Calculated properties

AgMgCl₃ (R3̄) was studied in r2SCAN+D3(BJ) (remark: doubtful: it includes the strain energy of another functional's geometry), where its formation energy equals -1.56 eV/atom. Within r2SCAN, AlAg₂Ca (P6₃/mmc) is found to have a formation energy of -0.27 eV/atom. Within r2SCAN, ZnMn₄Hf (F4̄3m) is found to have a formation energy of 0.23 eV/atom. AlGa₂P₃ (Cm) (44% unlike-species pairs, Cm ordering) was studied in PET-OMat-S (machine-learned potential), where its formation energy equals -0.48 eV/atom. PtSrBr₆ (R3̄m) was studied in optB88-vdW (remark: doubtful: it includes the strain energy of another functional's geometry), where its formation energy equals -1.24 eV/atom. Within optPBE-vdW, FeBe₄Ge (F4̄3m) is found to have a formation energy of -0.04 eV/atom. NbZnAgO₄ (C2) (C2 ordering) was studied in MACE-MPA-0 (machine-learned potential), where its formation energy equals -1.75 eV/atom. Within rMS-RPBEl, BiTiSrNaO₆ (F4̄3m) is found to have a formation energy of -1.92 eV/atom.